Simulation summary

- rhombohedral CdHg2Zn2Se5 (R3m), ordered, space group R3m, 12% unlike pairs: r²SCAN E_f -0.55 eV/atom
- Ni6Ag2SnPb11 (Pm): SOGGA11 (remark: doubtful: it includes the strain energy of another functional's geometry) E_f -0.03 eV/atom
- orthorhombic AlBN2 (Aem2): rSCAN (remark: doubtful: it includes the strain energy of another functional's geometry) E_f -1.17 eV/atom
- rhombohedral RuZrWN2 (R3m): revTPSS (remark: doubtful: it includes the strain energy of another functional's geometry) E_f -0.47 eV/atom